First-principles data

Calculations on an isolated pair of neutral H and K atoms (lowest electronic state found, relative to the separate atoms) with scalar-relativistic MP2 (remark: not checked against measurements) yield an interaction energy (0.05 Å apart) of 3924.9 eV, an interaction energy (0.07 Å apart) of 2515.8 eV, an interaction energy (0.1 Å apart) of 1507.6 eV, an interaction energy (0.125 Å apart) of 1068.1 eV, an interaction energy (0.15 Å apart) of 796.4 eV and an interaction energy (0.2 Å apart) of 493.7 eV.